Relaxed structures from a DFT study of these cases:
- interstitial N in AuAl (P21/m)
- interstitial N next to a vacancy of Al in AuAl (P21/m)
- the rearranged defect that replaces one Au with N in AuAl (P21/m)
- the rearranged defect that began as N on Au's site in AuAl (P21/m)
- N at a vacancy of Au near Au on Al's site in AuAl (P21/m)

They can include metastable forms and reference structures, such as a clean host or a free molecule. Learned potentials proposed many of the starting structures, and made any amorphous part.

A periodic cell (Al120Au120N), relaxed in r2SCAN:
241
Lattice="-5.8495 10.2845 -12.6805 5.8495 10.2845 12.6805 12.8921 10.2845 -6.3193" pbc="T T T"
Al 7.53 21.411 -17.844
Au 1.791 16.299 -15.795
Au 5.769 17.935 -15.827
Au 8.112 19.712 -15.784
Al 3.394 17.978 -14.684
Al 6.37 16.264 -13.774
Al 6.348 19.712 -13.796
Au 2.443 16.282 -12.755
Au 8.774 16.261 -12.763
Au 8.77 19.712 -12.779
Au 8.774 23.163 -12.763
Au -1.49 14.582 -12.516
Au 4.84 14.563 -12.544
Au 4.855 17.986 -12.528
Al 7.258 14.537 -11.497
Al 0.929 14.553 -11.531
Al 7.273 17.995 -11.522
Al 7.273 21.429 -11.522
Al 3.816 12.905 -10.65
Al -2.42 12.859 -10.631
Al 3.937 16.268 -10.608
Al 10.244 16.266 -10.606
Al 3.908 19.712 -10.628
Al 10.228 19.712 -10.615
Al 10.244 23.158 -10.606
Al 10.21 26.587 -10.604
Au -0.84 11.142 -9.532
Au 5.37 11.258 -9.519
Au 1.497 12.878 -9.467
Au 5.501 14.531 -9.503
Au -0.837 14.59 -9.522
Au 1.548 16.301 -9.498
Au 7.862 16.266 -9.477
Au 5.508 18.01 -9.519
Au 7.873 19.712 -9.47
Au 5.508 21.414 -9.519
Au 7.862 23.157 -9.477
Au 7.893 12.754 -9.443
Al -3.192 7.704 -8.374
Al 3.067 11.146 -8.378
Al -3.192 11.151 -8.374
Al 3.121 14.571 -8.372
Al 9.434 14.554 -8.362
Al 3.151 17.989 -8.375
Al 9.452 17.987 -8.37
Al 9.452 21.437 -8.37
Al 9.434 24.869 -8.362
Al -0.226 9.427 -7.474
Al 6.191 9.427 -7.453
Al 6.108 12.822 -7.456
Al -0.242 12.868 -7.46
Al -0.189 16.277 -7.481
Al 6.12 16.275 -7.473
Al 6.103 19.712 -7.461
Al 6.12 23.149 -7.473
Au 8.546 12.778 -6.489
Au 2.19 12.858 -6.452
Au 2.225 16.262 -6.452
Au 2.225 19.712 -6.471
Au 8.525 19.712 -6.46
Au 2.175 9.427 -6.437
Au 8.53 16.285 -6.438
Au 8.53 23.139 -6.438
Au -1.735 7.712 -6.212
Au 4.584 7.756 -6.238
Au 8.468 9.427 -6.159
Au -1.735 11.143 -6.212
Au 4.584 11.098 -6.238
Au -1.726 14.599 -6.205
Au 4.618 14.555 -6.224
Au 10.925 14.566 -6.218
Au 4.607 17.98 -6.209
Au 10.925 17.986 -6.213
Au 4.607 21.444 -6.209
Au 10.925 21.438 -6.213
Au 10.925 24.857 -6.218
Au 10.949 11.087 -6.149
Au 10.949 28.337 -6.149
Al 0.675 7.704 -5.199
Al 6.961 7.659 -5.154
Al 0.675 11.15 -5.199
Al 6.961 11.196 -5.154
Al 7.052 14.52 -5.221
Al 0.684 14.574 -5.198
Al 13.347 14.569 -5.186
Al 0.753 17.982 -5.217
Al 7.018 18.001 -5.193
Al 13.329 18.015 -5.176
Al 7.018 21.423 -5.193
Al 13.329 21.409 -5.176
Al 7.052 24.904 -5.221
Al 13.347 24.855 -5.186
Al 13.379 28.297 -5.164
Al 3.674 6.034 -4.312
Al 3.676 9.427 -4.279
Al 3.674 12.821 -4.312
Al 9.978 12.847 -4.303
Al 3.715 16.243 -4.288
Al 10.009 16.272 -4.285
Al 3.676 19.712 -4.295
Al 9.975 19.712 -4.299
Al 10.009 23.152 -4.285
Al 9.978 26.577 -4.303
Al 10.098 9.427 -4.164
Au -1.073 4.27 -3.171
Au 1.306 5.998 -3.152
Au -1.073 7.717 -3.186
Au 1.297 9.427 -3.158
Au -1.073 11.138 -3.186
Au 1.306 12.857 -3.152
Au 5.293 14.518 -3.208
Au 11.589 14.548 -3.184
Au -1.073 14.585 -3.171
Au 7.633 16.26 -3.164
Au -0.899 17.821 -3.218
Au 5.263 17.994 -3.187
Au 11.57 18.01 -3.183
Au 1.321 19.712 -3.151
Au 5.263 21.43 -3.187
Au 11.57 21.414 -3.183
Au 7.633 23.164 -3.164
Au 11.589 24.876 -3.184
Au 5.257 7.719 -3.139
Au 7.668 9.427 -3.129
Au 5.257 11.136 -3.139
Au 11.619 11.204 -3.146
Au 7.641 12.841 -3.115
Au 13.974 12.872 -3.12
Au 1.402 16.157 -3.125
Au 13.955 16.298 -3.144
Au 7.613 19.712 -3.141
Au 13.946 19.712 -3.089
Au 13.955 23.126 -3.144
Au 13.974 26.552 -3.12
Al 2.891 17.975 -2.057
Al 9.197 17.997 -2.057
Al 2.891 21.449 -2.057
Al 9.197 21.427 -2.057
Al 2.97 4.361 -2.014
Al 2.875 7.715 -2.034
Al 2.875 11.14 -2.034
Al 9.244 11.162 -2.004
Al 2.97 14.494 -2.014
Al 9.232 14.557 -2.034
Al 9.232 24.867 -2.034
Al 5.851 16.255 -1.155
Al -0.424 19.712 -1.169
Al 5.851 23.169 -1.155
Al -0.449 2.549 -1.103
Al -0.445 5.995 -1.143
Al 5.884 5.989 -1.102
Al -0.457 9.427 -1.136
Al 5.904 9.427 -1.129
Al -0.445 12.86 -1.143
Al 5.884 12.865 -1.102
Al 12.219 12.875 -1.094
Al -0.449 16.306 -1.103
Al 12.19 16.275 -1.147
Al 5.868 19.712 -1.127
Al 12.174 19.712 -1.107
Al 12.19 23.149 -1.147
Au 8.271 16.274 -0.157
Au 8.271 23.15 -0.157
Au 1.967 2.573 -0.117
Au 1.961 6.017 -0.092
Au 1.958 9.427 -0.112
Au 8.314 9.427 -0.117
Au 1.961 12.838 -0.092
Au 8.293 12.858 -0.075
Au 1.967 16.282 -0.117
Au 14.616 16.267 -0.123
Au 1.983 19.712 -0.132
Au 8.279 19.712 -0.103
Au 14.616 23.157 -0.123
Au 14.596 19.712 -0.015
Au 4.372 7.728 0.116
Au 4.372 11.127 0.116
Au 10.69 14.576 0.137
Au 4.363 17.989 0.11
Au 10.656 17.976 0.103
Au 4.363 21.435 0.11
Au 10.656 21.448 0.103
Au 10.704 11.153 0.152
Au 4.36 14.557 0.165
Al 6.778 14.586 1.15
Al 13.045 17.917 1.106
Al 6.773 17.976 1.133
Al 6.773 21.448 1.133
Al 13.045 21.506 1.106
Al 6.781 7.734 1.153
Al 6.781 11.121 1.153
Al 13.107 14.602 1.184
Al 9.666 16.234 2.03
Al 3.429 16.281 2.05
Al 3.427 19.712 2.041
Al 16.391 19.712 2.014
Al 3.439 6.037 2.063
Al 3.412 9.427 2.052
Al 3.439 12.818 2.063
Al 9.787 12.871 2.072
Al 9.764 19.712 2.055
Al 16.06 23.121 2.077
Au 13.262 19.712 2.945
Au 5.009 17.998 3.148
Au 5.021 7.741 3.173
Au 7.406 9.427 3.209
Au 5.021 11.114 3.173
Au 7.397 12.838 3.183
Au 5.013 14.549 3.158
Au 11.35 14.608 3.177
Au 7.347 16.261 3.213
Au 13.743 16.386 3.238
Au 11.219 17.882 3.161
Au 7.366 19.712 3.174
N 15.371 19.712 3.531
Al 2.663 4.299 4.294
Al 2.647 7.731 4.328
Al 2.647 11.124 4.328
Al 9 11.15 4.305
Al 2.663 14.556 4.294
Al 8.97 14.568 4.309
Al 8.916 17.994 4.302
Al 15.448 18.074 4.335
Al 15.448 21.349 4.335
Al 5.641 9.427 5.229
Al 5.66 12.862 5.2
Al 5.607 16.272 5.221
Al 11.958 16.318 5.225
Au 8.074 12.877 6.228
Au 8.039 16.282 6.228
Au 14.395 16.361 6.192
Au 4.133 7.686 6.471
Au 4.133 11.168 6.471
Au 4.123 14.54 6.476
Au 10.468 14.584 6.457
Al 6.602 11.157 7.464
Al 6.534 14.565 7.483
Al 9.565 12.896 8.392
Au 4.951 11.318 9.463
Au 11.142 14.621 9.472
Au 7.252 12.983 9.556

A periodic cell (Al120Au120N), relaxed in r2SCAN:
241
Lattice="-5.8495 10.2845 -12.6805 5.8495 10.2845 12.6805 12.8921 10.2845 -6.3193" pbc="T T T"
Al 7.488 21.423 -17.81
Au 1.771 16.228 -15.792
Au 5.736 17.959 -15.794
Au 8.088 19.712 -15.773
Al 3.333 17.971 -14.685
Al 6.352 16.229 -13.773
Al 6.354 19.712 -13.775
Au 2.462 16.226 -12.775
Au 8.771 16.235 -12.759
Au 8.771 23.189 -12.759
Au 8.767 19.712 -12.748
Au -1.472 14.483 -12.587
Au 4.84 17.979 -12.562
Au 4.868 14.48 -12.548
Al 0.958 14.48 -11.556
Al 7.284 14.489 -11.528
Al 7.258 17.963 -11.536
Al 7.258 21.461 -11.536
Al -2.441 9.427 -10.589
Al -2.44 12.836 -10.631
Al 3.904 12.807 -10.616
Al 3.955 16.249 -10.645
Al 10.257 16.252 -10.609
Al 3.957 19.712 -10.631
Al 10.266 19.712 -10.62
Al 10.257 23.172 -10.609
Al 10.189 26.654 -10.612
Au -0.813 14.539 -9.556
Au -0.847 11.147 -9.487
Au 1.539 12.852 -9.457
Au 5.515 14.535 -9.53
Au 1.578 16.244 -9.529
Au 7.877 16.253 -9.49
Au 5.519 17.979 -9.525
Au 7.879 19.712 -9.513
Au 5.519 21.444 -9.525
Au 7.877 23.171 -9.49
Au 5.461 11.154 -9.425
Au 7.857 12.778 -9.436
Al -3.226 7.695 -8.357
Al -3.226 11.16 -8.357
Al 9.444 14.523 -8.377
Al 3.163 14.558 -8.375
Al 3.138 17.984 -8.413
Al 9.45 17.993 -8.392
Al 9.45 21.431 -8.392
Al 9.444 24.901 -8.377
Al 3.094 11.156 -8.305
Al 9.481 11.142 -8.239
Al -0.177 16.247 -7.521
Al 6.109 16.262 -7.481
Al 6.141 19.712 -7.494
Al 6.109 23.162 -7.481
Al -0.228 9.427 -7.434
Al -0.23 12.905 -7.449
Al 6.114 12.887 -7.429
Al 5.934 9.427 -7.22
Au 2.221 16.294 -6.48
Au 8.533 16.272 -6.485
Au 2.209 19.712 -6.504
Au 8.548 19.712 -6.459
Au 8.533 23.152 -6.485
Au 2.19 9.427 -6.384
Au 2.175 12.915 -6.411
Au 8.513 12.885 -6.385
Au 8.513 26.539 -6.385
Au 10.938 17.988 -6.253
Au 10.938 21.435 -6.253
Au -1.735 7.692 -6.222
Au 8.496 9.427 -6.185
Au -1.735 11.163 -6.222
Au 10.925 14.531 -6.219
Au -1.736 14.625 -6.188
Au 4.599 14.588 -6.18
Au 4.617 18.013 -6.245
Au 4.617 21.411 -6.245
Au 10.925 24.893 -6.219
Au 4.546 7.608 -6.131
Au 4.546 11.247 -6.131
Au 10.914 11.152 -6.101
Au 10.914 28.272 -6.101
Al 13.356 17.939 -5.266
Al 13.356 21.485 -5.266
Al 0.675 7.668 -5.196
Al 0.675 11.187 -5.196
Al 13.324 14.516 -5.208
Al 0.678 14.647 -5.18
Al 7.006 14.632 -5.156
Al 0.686 18.017 -5.237
Al 7.032 17.998 -5.22
Al 7.032 21.426 -5.22
Al 7.006 24.792 -5.156
Al 13.324 24.907 -5.208
Al 6.973 7.631 -5.115
Al 6.973 11.224 -5.115
Al 13.338 28.286 -5.13
Al 3.697 9.427 -4.259
Al 3.648 16.344 -4.298
Al 9.975 16.27 -4.327
Al 3.642 19.712 -4.325
Al 10.047 19.712 -4.316
Al 9.975 23.154 -4.327
Al 3.662 5.929 -4.23
Al 10.04 9.427 -4.169
Al 3.662 12.926 -4.23
Al 9.995 12.898 -4.228
Al 9.995 26.526 -4.228
Au 13.999 19.712 -3.391
Au 11.62 17.947 -3.268
Au 11.62 21.477 -3.268
Au -1.087 4.206 -3.192
Au -1.06 7.697 -3.188
Au 1.295 9.427 -3.19
Au -1.06 11.158 -3.188
Au -1.087 14.649 -3.192
Au 11.582 14.612 -3.151
Au 13.976 16.224 -3.196
Au 1.267 16.388 -3.151
Au 5.268 18.038 -3.204
Au -1.165 18.128 -3.24
Au 1.288 19.712 -3.152
Au 7.682 19.712 -3.163
Au 5.268 21.386 -3.204
Au 13.976 23.2 -3.196
Au 11.582 24.812 -3.151
Au 1.283 5.944 -3.148
Au 5.24 7.682 -3.117
Au 7.611 9.427 -3.115
Au 5.24 11.173 -3.117
Au 11.585 11.18 -3.114
Au 1.283 12.911 -3.148
Au 7.62 12.912 -3.111
Au 13.954 12.893 -3.106
Au 5.25 14.654 -3.147
Au 7.651 16.349 -3.125
Au 7.651 23.074 -3.125
Au 13.954 26.531 -3.106
Al 2.858 4.197 -2.047
Al 2.833 7.697 -2.045
Al 2.833 11.158 -2.045
Al 9.183 11.169 -2.005
Al 9.227 14.631 -2.008
Al 2.858 14.658 -2.047
Al 2.919 18.045 -2.029
Al 9.313 18.038 -2.025
Al 2.919 21.378 -2.029
Al 9.313 21.386 -2.025
Al 9.227 24.792 -2.008
Al 12.215 19.712 -1.353
Al -0.481 2.488 -1.154
Al -0.468 5.942 -1.162
Al -0.432 9.427 -1.165
Al -0.468 12.913 -1.162
Al -0.481 16.367 -1.154
Al 5.892 5.915 -1.118
Al 5.895 9.427 -1.121
Al 5.892 12.94 -1.118
Al 12.201 12.911 -1.092
Al 5.901 16.387 -1.121
Al 12.242 16.393 -1.117
Al 5.915 19.712 -1.132
Al 5.901 23.037 -1.121
Al 12.242 23.031 -1.117
Au 14.781 19.712 -0.695
Au 1.95 2.515 -0.128
Au 1.97 5.934 -0.147
Au 1.992 9.427 -0.124
Au 8.302 9.427 -0.077
Au 1.97 12.921 -0.147
Au 8.311 12.913 -0.095
Au 1.95 16.34 -0.128
Au 8.336 16.384 -0.115
Au 14.622 16.371 -0.115
Au 1.935 19.712 -0.094
Au 8.324 19.712 -0.094
Au 8.336 23.04 -0.115
Au 14.622 23.053 -0.115
Au 4.377 7.674 0.052
Au 4.377 11.18 0.052
Au 10.689 11.16 0.118
Au 4.378 14.656 0.093
Au 10.717 14.66 0.133
Au 4.369 18.042 0.16
Au 10.809 18.121 0.189
Au 10.809 21.303 0.189
Au 4.369 21.382 0.16
Al 6.797 7.68 1.107
Al 6.797 11.175 1.107
Al 6.807 14.659 1.124
Al 13.134 14.65 1.152
Al 6.786 18.036 1.188
Al 6.786 21.388 1.188
Al 13.171 18.08 1.277
Al 13.171 21.344 1.277
N 14.093 19.712 1.528
Al 15.957 19.712 1.825
Al 3.473 5.941 1.97
Al 3.557 9.427 1.968
Al 3.473 12.914 1.97
Al 9.805 12.89 2.036
Al 3.409 16.304 2.049
Al 9.754 16.332 2.065
Al 9.745 19.712 2.146
Al 16.038 23.054 2.069
Au 5.072 7.669 3.096
Au 5.072 11.186 3.096
Au 5.037 14.6 3.125
Au 7.413 9.427 3.151
Au 7.428 12.895 3.152
Au 11.365 14.605 3.15
Au 7.389 16.288 3.223
Au 13.706 16.362 3.245
Au 5.003 17.993 3.194
Au 11.311 17.986 3.255
Au 7.373 19.712 3.258
Au 13.573 19.712 3.783
Al 2.717 7.6 4.142
Al 2.717 11.255 4.142
Al 2.693 4.299 4.307
Al 8.988 11.155 4.268
Al 2.693 14.556 4.307
Al 9.013 14.582 4.305
Al 8.943 17.983 4.376
Al 15.331 17.998 4.442
Al 5.646 9.427 5.15
Al 5.672 12.893 5.16
Al 5.62 16.234 5.232
Al 11.964 16.252 5.251
Au 8.07 12.846 6.201
Au 8.024 16.224 6.27
Au 4.162 7.692 6.38
Au 4.162 11.163 6.38
Au 4.114 14.514 6.493
Au 10.449 14.551 6.5
Al 6.536 11.123 7.443
Al 6.528 14.492 7.501
Al 9.498 12.795 8.383
Au 4.684 11.012 9.44
Au 7.116 12.752 9.529
Au 11.1 14.486 9.534
Al 5.354 9.427 11.588

A periodic cell (Al120Au120N), relaxed in r2SCAN:
241
Lattice="-5.8495 10.2845 -12.6805 5.8495 10.2845 12.6805 12.8921 10.2845 -6.3193" pbc="T T T"
Al 7.501 21.423 -17.848
Au 5.748 17.94 -15.85
Au 8.112 19.699 -15.804
Au 1.809 16.284 -15.693
Al 3.403 18 -14.684
Al 6.361 16.284 -13.773
Al 6.354 19.696 -13.812
Au 2.439 16.284 -12.756
Au 8.772 16.284 -12.762
Au 8.765 19.712 -12.788
Au 8.756 23.144 -12.785
Au -1.492 14.558 -12.571
Au 4.851 14.56 -12.52
Au 4.851 18.007 -12.52
Al 0.914 14.564 -11.53
Al 7.268 14.561 -11.512
Al 7.268 18.007 -11.512
Al 7.248 21.418 -11.533
Al -2.426 12.872 -10.633
Al 3.927 12.851 -10.612
Al 3.922 16.284 -10.617
Al 10.249 16.284 -10.604
Al 3.927 19.717 -10.612
Al 10.219 19.727 -10.613
Al 10.232 23.136 -10.629
Al 10.304 26.568 -10.632
Au 5.499 11.124 -9.506
Au -0.83 11.16 -9.54
Au 7.868 12.843 -9.463
Au 1.549 12.863 -9.496
Au -0.835 14.576 -9.513
Au 5.507 14.571 -9.499
Au 1.544 16.284 -9.492
Au 7.878 16.284 -9.47
Au 5.507 17.997 -9.499
Au 7.868 19.725 -9.463
Au 5.499 21.444 -9.506
Au 7.86 23.137 -9.477
Al -3.177 7.71 -8.376
Al -3.196 11.147 -8.393
Al 3.137 11.15 -8.378
Al 3.133 14.573 -8.373
Al 9.459 14.564 -8.364
Al 3.133 17.995 -8.373
Al 9.459 18.003 -8.364
Al 9.524 24.772 -8.414
Al 9.438 11.112 -8.331
Al 9.438 21.456 -8.331
Al -0.26 9.451 -7.486
Al -0.212 12.844 -7.485
Al 6.112 12.845 -7.456
Al -0.192 16.284 -7.473
Al 6.13 16.284 -7.459
Al 6.112 19.722 -7.456
Al 6.118 9.401 -7.44
Al 6.118 23.166 -7.44
Au 9.006 26.568 -6.736
Au 2.113 9.531 -6.454
Au 2.202 12.854 -6.459
Au 2.202 19.714 -6.459
Au 8.491 9.336 -6.373
Au 8.537 12.844 -6.445
Au 2.216 16.284 -6.446
Au 8.53 16.284 -6.433
Au 8.537 19.723 -6.445
Au 8.491 23.232 -6.373
Au -1.728 7.717 -6.209
Au 4.425 7.867 -6.191
Au 4.604 11.135 -6.207
Au 10.924 11.112 -6.189
Au -1.757 11.161 -6.218
Au -1.715 14.568 -6.244
Au 4.608 14.576 -6.214
Au 10.924 14.586 -6.204
Au 4.608 17.991 -6.214
Au 10.924 17.982 -6.204
Au 4.604 21.432 -6.207
Au 10.924 21.455 -6.189
Au 11.035 24.738 -6.185
Au 11.035 28.399 -6.185
Al 6.9 7.579 -5.203
Al 0.696 7.741 -5.211
Al 7.028 11.143 -5.188
Al 0.637 11.183 -5.188
Al 0.703 14.57 -5.21
Al 7.022 14.561 -5.189
Al 13.333 14.569 -5.186
Al 0.703 17.998 -5.21
Al 7.022 18.007 -5.189
Al 13.333 17.998 -5.186
Al 7.028 21.424 -5.188
Al 13.35 21.43 -5.167
Al 13.397 24.844 -5.176
Al 6.9 24.989 -5.203
Al 13.397 28.293 -5.176
Al 3.657 5.999 -4.314
Al 10.029 9.4 -4.254
Al 3.637 9.462 -4.261
Al 3.69 12.848 -4.3
Al 9.993 12.848 -4.288
Al 3.675 16.284 -4.281
Al 10.001 16.284 -4.271
Al 3.69 19.719 -4.3
Al 9.993 19.72 -4.288
Al 10.029 23.168 -4.254
Al 9.936 26.568 -4.313
Au -1.069 4.265 -3.195
Au 1.287 5.999 -3.166
Au -1.069 7.734 -3.195
Au 5.239 7.708 -3.17
Au 7.643 9.381 -3.177
Au -1.084 11.143 -3.166
Au 5.28 11.13 -3.184
Au 11.587 11.148 -3.163
Au 1.327 12.839 -3.167
Au -1.034 14.547 -3.205
Au 5.263 14.567 -3.179
Au 11.58 14.556 -3.176
Au -1.034 18.02 -3.205
Au 5.263 18 -3.179
Au 11.58 18.012 -3.176
Au 1.327 19.729 -3.167
Au 5.28 21.438 -3.184
Au 11.587 21.42 -3.163
Au 7.643 23.187 -3.177
Au 11.598 24.912 -3.17
Au 1.291 9.441 -3.133
Au 7.632 12.862 -3.132
Au 13.954 12.862 -3.126
Au 1.308 16.284 -3.135
Au 7.632 16.284 -3.14
Au 13.943 16.284 -3.14
Au 7.632 19.706 -3.132
Au 13.954 19.705 -3.126
Au 13.961 23.153 -3.124
Au 13.984 26.568 -3.119
Al 2.863 4.291 -2.039
Al 2.863 7.707 -2.039
Al 2.911 11.138 -2.031
Al 9.202 11.115 -2.045
Al 2.898 14.559 -2.041
Al 9.224 14.573 -2.027
Al 2.898 18.009 -2.041
Al 9.224 17.995 -2.027
Al 2.911 21.43 -2.031
Al 9.202 21.452 -2.045
Al 9.253 24.852 -2.003
Al -0.453 5.999 -1.154
Al -0.468 2.563 -1.118
Al 5.86 5.999 -1.105
Al -0.468 9.436 -1.118
Al 5.898 9.42 -1.145
Al -0.389 12.817 -1.149
Al 5.871 12.842 -1.13
Al 12.191 12.863 -1.113
Al -0.471 16.284 -1.121
Al 5.877 16.284 -1.128
Al 12.203 16.284 -1.127
Al 5.871 19.725 -1.13
Al 12.191 19.704 -1.113
Al -0.389 19.751 -1.149
Al 5.898 23.147 -1.145
Al 12.204 23.156 -1.132
Au 1.954 2.574 -0.11
Au 1.956 5.999 -0.112
Au 1.954 9.424 -0.11
Au 8.298 9.418 -0.093
Au 2.002 12.832 -0.115
Au 8.294 12.848 -0.123
Au 1.977 16.284 -0.129
Au 8.285 16.284 -0.104
Au 14.616 16.284 -0.064
Au 2.002 19.735 -0.115
Au 8.294 19.72 -0.123
Au 14.605 19.708 -0.104
Au 8.298 23.149 -0.093
Au 14.615 23.14 -0.107
Au 4.357 7.725 0.109
Au 4.377 11.116 0.128
Au 10.689 11.128 0.116
Au 4.372 14.567 0.119
Au 10.685 14.579 0.142
Au 4.372 18.001 0.119
Au 10.685 17.988 0.142
Au 10.689 21.44 0.116
Au 4.377 21.451 0.128
Al 6.786 11.139 1.138
Al 6.784 14.557 1.141
Al 13.098 14.561 1.15
Al 6.784 18.011 1.141
Al 13.098 18.007 1.15
Al 6.786 21.428 1.138
Al 13.098 21.435 1.147
Al 6.764 7.719 1.15
Al 3.43 5.999 2.038
Al 3.423 9.411 2.047
Al 9.746 12.842 2.04
Al 3.437 16.284 2.038
Al 9.746 19.725 2.04
Al 3.443 12.854 2.051
Al 9.753 16.284 2.06
Al 3.443 19.713 2.051
Al 16.081 19.716 2.052
Al 16.068 23.125 2.068
Au 5.019 11.123 3.141
Au 5.029 14.575 3.149
Au 5.029 17.993 3.149
Au 5.014 7.708 3.167
Au 7.398 9.421 3.185
Au 7.382 12.838 3.197
Au 11.352 14.558 3.158
Au 7.393 16.284 3.196
Au 13.766 16.284 3.156
Au 11.352 18.01 3.158
Au 7.382 19.729 3.197
Au 13.709 19.715 3.204
Al 2.639 4.301 4.305
Al 2.639 7.698 4.305
Al 2.653 11.136 4.287
Al 8.987 11.133 4.303
Al 8.953 14.548 4.293
Al 2.672 14.573 4.304
Al 8.953 18.02 4.293
Al 15.373 18.08 4.267
Al 11.639 16.284 5.1
Al 5.637 9.439 5.196
Al 5.589 12.832 5.195
Al 5.622 16.284 5.209
Au 7.963 12.752 6.226
Au 8.028 16.284 6.221
Au 4.135 7.715 6.437
Au 4.092 11.122 6.463
Au 10.275 14.416 6.489
Au 4.121 14.566 6.472
N 12.756 16.284 6.54
Al 6.486 11.1 7.493
Al 6.545 14.542 7.47
Al 9.487 12.822 8.419
Au 4.765 11.14 9.514
Au 7.14 12.842 9.547
Au 11.088 14.575 9.51
